DFT results

| Compound | Space group | Functional | Result |
|---|---|---|---|
| HfPd3Ga2 | P-3m1 | r²SCAN | electrons per atom (filled shells, Ga 4p) 2.3; band centre from the Fermi level (filled shells, Ga 4p) -3.72 eV |
| C9H15N5O3 | P-1 | r²SCAN+rVV10 | electrons per atom (filled shells, C 2p) 2.6; band centre from the valence band top (filled shells, C 2p) -6.06 eV; electrons per atom (filled shells, H 1s) 0.6; band centre from the valence band top (filled shells, H 1s) -6.25 eV; electrons per atom (filled shells, O 2p) 4.7; band centre from the valence band top (filled shells, O 2p) -4.08 eV |
| In2S3 | C2/m | r²SCAN | electrons per atom (filled shells, In 5s) 0.9; band centre from the valence band top (filled shells, In 5s) -6.21 eV; electrons per atom (filled shells, In 5p) 1.5; electrons per atom (filled shells, S 3p) 4.7; band centre from the valence band top (filled shells, S 3p) -2.25 eV |
| C$_{26}$H$_{42}$Cl$_4$N$_4$O | P1 | r²SCAN+rVV10 | electrons per atom (filled shells, C 2p) 2.9; band centre from the valence band top (filled shells, C 2p) -4.69 eV; electrons per atom (filled shells, H 1s) 0.7; band centre from the valence band top (filled shells, H 1s) -5.17 eV; electrons per atom (filled shells, O 2p) 5.0; band centre from the valence band top (filled shells, O 2p) -3.12 eV |
| Ba$_4$CuInS$_6$ | P2$_1$/c | r²SCAN+rVV10 | electrons per atom (filled shells, In 5p) 1.7; electrons per atom (filled shells, S 3p) 5.2; band centre from the valence band top (filled shells, S 3p) -2.41 eV |
| PdCuAl2 | P4/mmm | r²SCAN | electrons per atom (filled shells, Pd 4d) 9.4; band centre from the Fermi level (filled shells, Pd 4d) -4.37 eV; electrons per atom (filled shells, Cu 3d) 9.7; band centre from the Fermi level (filled shells, Cu 3d) -4.22 eV; electrons per atom (filled shells, Al 3p) 2.4; band centre from the Fermi level (filled shells, Al 3p) -4.50 eV |
| Cs$_2$SrNpO$_6$ | Fm-3m | r²SCAN | electrons per atom (filled shells, O 2p) 4.7; band centre from the Fermi level (filled shells, O 2p) -1.79 eV |
| KAmO$_3$ | Pm-3m | r²SCAN | electrons per atom (filled shells, K 3p) 5.9; band centre from the valence band top (filled shells, K 3p) -12.08 eV; electrons per atom (filled shells, Am 6d) 1.5; band centre from the valence band top (filled shells, Am 6d) -3.26 eV; electrons per atom (filled shells, Am 5f) 5.8; band centre from the valence band top (filled shells, Am 5f) -1.46 eV |